{"formula": "ScNbN₂Br₂", "sg": "#25", "xc": "LAK", "remark": "doubtful", "directionally averaged hole effective mass (harmonic mean) [m0]": 0.500}
{"formula": "Sc₂TaNbO₈", "sg": "#71", "case": "(001) surface plane, film thickness 6.8 Å", "xc": "r2SCAN", "⟨d_NN⟩ [Å]": 1.965, "separation of the film's two opposite outermost atomic planes [Å]": 6.195, "minimum nearest-neighbour distance [Å]": 1.887}